{"compound": "bare Ru(0001) surface", "system": "bis(diethylamino)silane adsorbed on a full inhibitor layer of (dimethylamino)trimethylsilane (bound by SiMe3(NMe2) → SiC5H14N* + ½ H2; 1.9 per nm²), less one molecule per cell,, 1.57 nm² surface unit cell, gas-phase pressure of 10 Pa", "method": "transition-state theory on rev-vdW-DF2//r2SCAN+rVV10", "remark": "not checked against measurements; the inhibitors move aside, over an unknown barrier; with estimated vibrations", "log10(equilibrium coverage) of the molecularly adsorbed species at 250 °C, as a fraction of sites and with reactions neglected": 0.0}
{"compound": "an isolated pair of neutral Ge and Se atoms", "system": "lowest electronic state found, spin-unrestricted", "method": "scalar-relativistic r2SCAN", "net unpaired electron count at an internuclear distance of 0.6 Å": 2, "net unpaired electron count at an internuclear distance of 0.7 Å": 0.00, "net unpaired electron count at an internuclear distance of 0.8 Å": 0.00, "net unpaired electron count at an internuclear distance of 0.9 Å": 0.00, "net unpaired electron count at an internuclear distance of 1 Å": 0.00, "net unpaired electron count at an internuclear distance of 1.1 Å": 0.00}
{"compound": "gaseous ZnFBr", "system": "name: bromofluorozinc", "method": "ωB97X-D3(BJ)", "R_Zn–F [angstrom]": 1.747, "R_Zn–Br [angstrom]": 2.207, "θ_Br-Zn-F [deg]": 180}
{"compound": "gas-phase reaction Si(tBu)(OMe)3 → Si(OMe)3 + tBu", "method": "a collision-limit estimate on ωB97M-V//PBE0-D3(BJ)", "remark": "not checked against measurements", "upper-limit estimate of log10(k_∞ / s⁻¹) at T = 200 °C": -20.6, "upper-limit estimate of log10(k_∞ / s⁻¹) at T = 300 °C": -13.5, "upper-limit estimate of log10(k_∞ / s⁻¹) at T = 400 °C": -8.5}
{"compound": "Si-CH3-terminated amorphous SiO2 (4.1 groups per nm²)", "system": "reaction HfCl4 → HfCl3* + Cl*, cell footprint 1.45 nm²", "method": "HSE06-D3(BJ)//r2SCAN+rVV10", "remark": "not checked against measurements; may include the release of crowding strain; one patch of a glass that a learned potential made; the slab may have a lower form", "reaction energy from the separated reactants to the adsorbed products [eV]": -1.53}
{"compound": "the third intermediate in the aqueous cleavage of the Si-N bond of Si(NH2)2F-NHSiH3 (a cluster model of silicon nitride) by acetic acid", "system": "3 further explicit waters, etchant at 1 mol/L, associative path; at this point: adduct", "method": "ωB97M-V/SMD//B3LYP-D4", "Wiberg bond index of the Si–N bond to the leaving group": 0.82, "intrinsic atomic orbital (IAO) charge on the Si center [e]": 1.83, "IAO partial charge of the leaving nitrogen atom [e]": -1.18, "Wiberg bond order of the new Si–O bond": 0.76}
{"compound": "amorphous InGaZnO4 of low density (4.75 g/cm³)", "system": "O atom (bonded to 1 In and 2 Ga at 1.84 to 2.11 Å), defect-free, quenched sample 2", "method": "r2SCAN meta-GGA", "remark": "such values missed their lab check; a learned potential made the glass", "NQCC C_Q for ¹⁷O [MHz]": 4.86, "EFG asymmetry parameter η": 0.30}
{"compound": "gas-phase EI fragmentation GaCl3(OH2) + e⁻ → [GaCl2(OH2)]⁺ + Cl + 2e⁻", "method": "B2GP-PLYP-D3(BJ)//ωB97X-D3(BJ)", "remark": "not checked against measurements", "thermochemical reaction threshold ΔE(0 K) [eV]": 11.25}
{"compound": "hydroxylated monoclinic ZrO2(-111), with 4.5 bridging OH per nm²", "system": "reaction MoO2Br2 → MoO2Br* + Br*, 1.33 nm² cell, gas at 10 Pa", "method": "transition-state theory on rev-vdW-DF2//r2SCAN+rVV10", "remark": "this method missed its lab check on sticking probabilities; an approximate top, which may be no true saddle; an unconfirmed saddle; includes a rearrangement of the surface; the adsorbed molecule has a nearly broken bond; the product can fall back, so it assumes a further step that takes 1 s; with estimated vibrations", "base-10 logarithm of the per-site net rate in s⁻¹ at 150 °C, assuming no competing reactions": -0.8, "base-10 logarithm of the per-site net rate in s⁻¹ at 250 °C, assuming no competing reactions": -0.7, "base-10 logarithm of the per-site net rate in s⁻¹ at 350 °C, assuming no competing reactions": -0.6, "base-10 logarithm of the per-site net rate in s⁻¹ at 450 °C, assuming no competing reactions": -0.7}
{"compound": "beta-N4Si3", "space_group": "P63/m", "system": "bismuth on the silicon site, spin magnetic moments of 0 and 1 μB in charge states +1 and 0, respectively", "method": "HISS", "remark": "one charge is never the lowest (negative U); such values missed their lab check", "spectral width of the emission at T = 0 K (e⁻ capture, initial q = +1) [eV]": 0.65, "PL FWHM (0 K, hole capture, initial charge 0) [eV]": 0.62}
{"compound": "clean Si(001)-(2×1) with a single substitutional As in the top layer, at the nearest equivalent site not directly bonded to the reaction site", "system": "reaction AsH3(g) → AsH2* + H* (dissociative adsorption) at the two atoms of one dimer (bare Si and bare Si), cell cross-section 2.36 nm² parallel to the surface", "method": "transition-state theory on rev-vdW-DF2//r2SCAN+rVV10", "remark": "r2SCAN+rVV10 missed its lab check on barriers; a lower path may exist", "common logarithm of the barrier-crossing frequency per free site, in s⁻¹, from the gas at 1 Torr and 400 °C": 3.9, "common logarithm of the barrier-crossing frequency per free site, in s⁻¹, from the gas at 1 Torr and 600 °C": 3.6, "common logarithm of the barrier-crossing frequency per free site, in s⁻¹, from the gas at 1 Torr and 800 °C": 3.5, "common logarithm of the barrier-crossing frequency per free site, in s⁻¹, from the gas at 1 Torr and 1000 °C": 3.4}
{"compound": "H-terminated Si(111) (one H per top-layer Si atom)", "system": "surface Si atom (bonded to H and 3 Si; 0.9 Å below the adsorbate-free surface's top heavy atom) beside reacted NF3 (split into F2N (on Si) and F (on Si)), at a coverage of 0.87/nm²", "method": "HSE06 ΔSCF on r2SCAN+rVV10 geometries", "remark": "other products may be lower", "Si 2p3/2 BE (vs. E_vac of the adsorbate-free surface, one-point calibration to experiment) [eV]": 104.21, "Si 2p3/2 binding energy shift relative to the substrate peak [eV]": 0.15}
{"compound": "gas-phase oxidative addition WCp2 + NH3 → WH(NH2)Cp2", "method": "ωB97X-D3(BJ)", "S(TS) − S(separated reactants) at 298 K and 1 bar on the singlet spin surface [J/(mol K)]": -167.8, "ZPVE term in the enthalpy barrier for the singlet channel with respect to infinitely separated reactants [kJ/mol]": 0.8}
{"compound": "the gas-phase dissociative ionization e⁻ + CF3CH=CF2 → CF2CHCF2 + F⁺ + 2 e⁻", "system": "parent molecule: 1,1,3,3,3-pentafluoropropene", "method": "PBE0-D3(BJ)//ωB97X-D3(BJ)", "thermochemical reaction threshold ΔE(0 K) [eV]": 22.22}
{"compound": "a-HfO2 (6.7 OH/nm²) bearing O-MoO2Cl* from O-H* + MoO2Cl2 → O-MoO2Cl* + HCl", "system": "H2 adsorbed, cell footprint 1.19 nm²", "method": "transition-state theory on ωB97M-V//r2SCAN+rVV10", "remark": "not checked against measurements; one patch of a glass that a learned potential made", "activation energy of non-dissociative desorption at 250 °C (Arrhenius) [eV]": 0.03, "lg(k_des/s⁻¹), molecular desorption, T = 150 °C": 12.4, "lg(k_des/s⁻¹), molecular desorption, T = 250 °C": 12.5, "lg(k_des/s⁻¹), molecular desorption, T = 350 °C": 12.5, "lg(k_des/s⁻¹), molecular desorption, T = 450 °C": 12.5}
{"compound": "SiO2/IrAl(110) interface with a thin melt-quenched SiO2 layer on CsCl-type IrAl", "system": "surface cell of 101 Å², layer of 38 atoms/nm², ensemble average over 2 samples", "method": "r2SCAN meta-GGA", "remark": "a learned potential made the layer", "average interfacial Al-O bond length (added atoms to substrate) [angstrom]": 1.87, "average interfacial Al-Si bond length (added atoms to substrate) [angstrom]": 2.71, "average interfacial Ir-O bond length (added atoms to substrate) [angstrom]": 2.25, "average interfacial Ir-Si bond length (added atoms to substrate) [angstrom]": 2.35}